Calculated properties

* CTa₂ in P3̄m1, K atom occupying a Ta lattice site (KTa), chemical potentials bounded by the elemental phases or spontaneous vacancy formation, competing compounds not considered: r2SCAN (remark: not checked against measurements) dissolution energy of K from bulk K (Ta-rich) 7.76 eV, dissolution energy of K from bulk K (C-rich) 6.67 eV
* amorphous In-Zn oxide (In:Zn = 1:5), O atom (neighbours Zn at 1.94 Å (which has 4 O), Zn at 2.02 Å (4 O), In at 2.11 Å (5 O), In at 2.31 Å (5 O); 2.4 Å from the defect) at an O vacancy (charge +2; the missing O was bonded to 2 In and 2 Zn; nearest metals Zn at 2.3 Å, Zn at 2.4 Å, In at 2.4 Å, In at 2.7 Å and Zn at 2.9 Å), 1 eV broadening, energy scale calibrated to ZnO's measured peak: LAK with a full core hole on r²SCAN geometries (remark: not checked against measurements; a learned potential made the glass) cross section at the 1st of 3 maxima in the O K-edge NEXAFS spectrum 1.18 Mb, σ_abs at O K-edge peak 2 of 3 0.53 Mb, photoabsorption cross-section σ at the 3rd of 3 O K-edge peaks 0.44 Mb
* CN₄Si₂ in Aea2, Na atom occupying a Si lattice site (NaSi): r²SCAN with HSE06 band edges (remark: the host's gap may be too narrow) ε(0/−) − Ev 1.84 eV, Ec − ε(0/−) 3.93 eV, ε(−/2−) − Ev 2.47 eV, Ec − ε(−/2−) 3.30 eV
* adsorbate-free TiC(100), etch step CF4(g) → CF3 (near the surface, with no covalent bond to it) + F (on 1 Ti) (CF4 breaking its C-F bond), cell area 1.21 nm²: r²SCAN+rVV10 (remark: not checked against measurements) activation energy from the adsorbed state 1.74 eV, ETS relative to the separated reactants 1.46 eV, reverse activation energy 0.46 eV, highest overall barrier between any state and a later state on the energy profile 1.74 eV
* InGaZnO4 in P2/m, Mg on Zn's site next to W on In's site, Ga and Zn ordered in rows, charge +2, spin 1/2, on the In site with 6 O at a mean 2.19 Å, about C1 symmetry, nucleus: In with 6 O at 2.13 to 2.31 Å, 3.33 Å from the atom with the most spin: DD-PBE0 on HSE06 geometries (remark: sensitive to the k-mesh) e²Qq/h of ¹¹⁵In 155 MHz, spin density integrated over the atom's Voronoi cell 0.001 electrons
* gaseous MoCp(OMe)2, name: (cyclopentadienyl)dimethoxomolybdenum: binary-encounter-Bethe (BEB) theory on G0W0 levels//ωB97X-D3(BJ) (remark: not checked against measurements) maximum of the total ionization cross section σ_ion(E) for electron collisions 29.0 Å², peak position of the electron-impact ionization cross section 74 eV
* monoclinic (P21/c) ZrO2 with Al on 12.5% of the cation sites and W on 6.25% of the cation sites, stress-free, one quasi-random Zr26Al4W2O64 cell: r²SCAN+rVV10 average first-shell bond length of Al 1.900 Å
* the reaction O2* → 2 O* on Ir(111) precovered with 2.5 Me-amd per nm², 1.61 nm² cell, Me-amd: N,N'-dimethylacetamidinate: harmonic transition-state theory on r²SCAN+rVV10//rev-vdW-DF2 (remark: the same calculation in rev-vdW-DF2 missed its lab check on clean surfaces' barriers; an adsorbed state may be short-lived) log₁₀ of the forward rate constant kf (s⁻¹) at 200 °C 11.8, log₁₀ of the forward rate constant kf (s⁻¹) at 300 °C 12.0, log₁₀ of the forward rate constant kf (s⁻¹) at 400 °C 12.2
* aqueous SiH₂(OH)-SnH₃ + HF₂⁻ reaction (Si–Sn cleavage, SiGeSn cluster model), 3 extra explicit H2O, [etchant] = 1 M, associative pathway: ωB97M-V/SMD//B3LYP-D4 (remark: this method missed its lab check; rough, as its top isn't a saddle) Gibbs energy of activation at 25 °C taken as the largest increase from the reactants or any preceding minimum 41.7 kJ/mol, log10 of the reaction rate per bond in 1/s from the Eyring equation at 25 °C with 1 M etchant 5.5, log_10 of the per-bond second-order Eyring rate constant (M⁻¹ s⁻¹) at 25 °C in the dilute limit 5.5
* amorphous mixed oxide of indium, gallium and zinc in the atomic proportions 1:3:2, O atom (bonded to 2 Ga and 1 Zn; 3.85 Å from the defect) at an O vacancy holding one H (charge +1; as H on metal; the missing O was bonded to 3 Ga; nearest metals Ga at 1.8 Å, Ga at 1.8 Å, Ga at 3.3 Å, Ga at 3.4 Å and Ga at 3.4 Å): r2SCAN (remark: such values missed their lab check; a learned potential made the glass) oxygen-17 quadrupolar coupling C_Q 5.46 MHz, η (EFG) 0.50
* reaction SiH₃CH₃* → CH₃* + SiH₃* on Co/Si-terminated CoSi(100) precovered with 8.5 Cl per nm², A = 1.17 nm²: rev-vdW-DF2 (remark: this method missed its lab check on clean surfaces' barriers; the saddle has no imaginary mode on a rigid slab; the layer rearranges into a higher form than its reference, and a lower one may exist; it binds differently on the clean surface; the clean surface's value is doubtful) difference in gas-referenced transition-state energy between the covered and clean surfaces (covered − clean) 2.81 eV
* reaction NiO(iPr-dad)* → Ni(iPr-dad)* + O* on Ni(111), iPr-dad: 1,4-diisopropyl-1,4-diazabutadiene: harmonic transition-state theory on r²SCAN+rVV10//rev-vdW-DF2 (remark: the same calculation in rev-vdW-DF2 missed its lab check on barriers; its magnetic state may differ from rev-vdW-DF2's; the saddle has no imaginary mode on a rigid slab) log₁₀ of the forward rate constant kf (s⁻¹) at 200 °C 8.8, log₁₀ of the forward rate constant kf (s⁻¹) at 300 °C 9.6, log₁₀ of the forward rate constant kf (s⁻¹) at 400 °C 10.2
* OH-terminated α-Al₂O₃(0001) with terminal and bridging OH densities of 5.1 and 5.1 nm⁻², respectively, Zr atom (in C9H17N2Zr; bonded to 2 N and 5 C, and to O of the surface) of the adsorbed product of the step O-H* + ZrCp(NMe2)3 → O-Zr(C5H5)(NMe2)2* + HNMe2, θ = 0.73 nm⁻²: r²SCAN ΔSCF on r²SCAN+rVV10 geometries (remark: its lab check passed, but had no case like this; its calibration, in a metal, may not carry over; the product may have lower forms; less sure for a transition metal in a compound) Zr 3d5/2 binding energy (referenced to the vacuum level of the adsorbate-free surface, calibrated to one measured line) 186.89 eV
* single Au atom adsorbed on Al(111) at a biaxial strain of −3%: r²SCAN+rVV10 nearest Al neighbor distance at the minimum-energy binding site 2.51 Å, height above the topmost atom of the clean surface at the most stable adsorption site 1.88 Å, magnitude of the adatom's Hirshfeld magnetic moment (spin only) at the lowest-energy site 0.00 μB, ΔE(hcp − fcc) 0.027 eV
* a-GaZnO (Ga:Zn = 1:5), Zn atom (bonded to 4 O; 3.83 Å from the defect) at an O vacancy (charge 0; the missing O was bonded to 1 Ga and 3 Zn; nearest metals Ga at 1.4 Å, Zn at 1.7 Å, Zn at 2.0 Å, Zn at 2.3 Å and Zn at 3.4 Å): r2SCAN (remark: such values missed their lab check; a learned potential made the glass) ⁶⁷Zn quadrupole coupling C_Q (eQV_zz/h) 16.8 MHz, η (EFG) 0.43
* Cu in Fm3̄m, free-standing (110) slab, 1.14 nm thick,, slab of 9 atomic layers, ordered N adlayer (5.5 atoms/nm²) on the top surface: RPBE on rescaled r²SCAN geometries (remark: not checked against measurements) energy of adsorption per nitrogen atom from 1/2 N₂, negative when bound, neglecting zero-point vibrations 1.51 eV
* adsorbate-free β-phase Ga₂O₃(010), ordered monolayer of the phosphonic acid C8H19O3P (R-PO(OH)2 → RPO3H* + H*, R = octyl, H* on a surface anion), molecular coverage 1.46 nm⁻², 1 per periodic cell: optB88-vdW on rev-vdW-DF2 geometries (remark: this kind of calculation missed its lab check; such changes were mostly too negative; protons moved, so the layer isn't quite the equation's product) Φ_coated − Φ_uncoated (step in E_vac at zero band bending) -0.68 eV
* amorphous mixed oxide of indium, gallium and zinc in the atomic proportions 4:1:1, In atom (bonded to 6 O; 2.55 Å from the defect) at interstitial H (charge +1; as a hydroxyl; nearest metals In at 2.5 Å, Zn at 2.5 Å, In at 2.6 Å, In at 2.8 Å and In at 3.0 Å): r2SCAN (remark: not checked against measurements; a learned potential made the glass; without the cell's charged background, about 0.2 eV higher per unit of positive charge; with the core hole its sign may differ) In 1s binding energy shift in the initial-state approximation, relative to the In mean in the pristine film 0.12 eV, initial-state indium 1s core-electron binding energy minus that of the same atom without the defect 0.35 eV
* cubic O₃Sc₂, Ce atom occupying a Sc lattice site (CeSc), at the 8a Wyckoff position, CN = 6 (O), d_avg = 2.12 Å, Δμi = 0 for all exchanged species, referenced to the pure elements: r²SCAN with HSE06 band edges (remark: not checked against measurements) formation energy for EF in the middle of the band gap 0.81 eV, most stable charge state with the Fermi level at midgap 1 e
* Ge, C–N complex (CGe–NGe), at the measured lattice, charge -2, spin 1/2, about C1 symmetry, nucleus: Ge with 4 Ge at 2.45 to 2.54 Å, 5.61 Å from the atom with the most spin: DD-PBE0 on HSE06 geometries (remark: probably depends on the cell's size) spin density integrated over the atom's Voronoi cell 0.059 electrons
* initially bare rutile TiO2(110), after replacing 2.6 O per nm² by S, reaction O(surface) + 1/2 S2(g) → S(surface) + 1/2 O2(g), cell area 1.15 nm²: rev-vdW-DF2//r²SCAN+rVV10 (remark: not checked against measurements; sensitive to the slab's thickness) average ΔE of reaction over the coverage range from zero to the present coverage 2.27 eV
* substitutional Cl on the O site in amorphous Ga-Zn-O (Ga:Zn = 1:1), O site, d(O–Ga) = 1.86, 1.87 Å and d(O–Zn) = 1.93 Å in the pristine structure, EF = E_CBM, chemical potentials from ½Cl₂ and ½O₂: DD-PBE0 (remark: a learned potential made the glass; not checked against measurements; one site in one model; the ion has left its site, so it's more like an interstitial near a neutral vacancy) charged-state formation energy (q = -1) 1.97 eV
* SiH₃N(CH₃)₂* → SiH₂N(CH₃)₂* + H* on Si-terminated C54-TiSi₂(111) with preadsorbed CH₃CH(CH₃)O at 4.4 nm⁻², A = 1.36 nm²: harmonic transition-state theory on rev-vdW-DF2 (remark: this method missed its lab check on clean surfaces' barriers; the surface itself rearranges; the layer rearranges into a lower form than its reference; an adsorbed state may be short-lived; it may split as it lands; the layer has a lower arrangement that the search missed; counts from the reactant's rearranged layer; the top may be too high, as its layer is in a higher form than the reactant's; the search may have missed a lower arrangement of the layer; may be too fast, as any rise to the separated fragments isn't counted) log₁₀ of the forward rate constant kf (s⁻¹) at 200 °C -6.7, log₁₀ of the forward rate constant kf (s⁻¹) at 300 °C -3.7, log₁₀ of the forward rate constant kf (s⁻¹) at 400 °C -1.6
* bare monoclinic-phase HfO₂ (1̄11) substrate, surface Hf atom (bonded to 6 O, and to O of the adsorbate; 1.3 Å below the adsorbate-free surface's top heavy atom) beside intact adsorbed H2O2, θ = 0.76 nm⁻²: r²SCAN+rVV10 (remark: at best metastable, as a reacted form is lower) minimum Hf–O bond length 2.08 Å, d_max(Hf–O) 2.19 Å, d(Hf–O_ads) 2.22 Å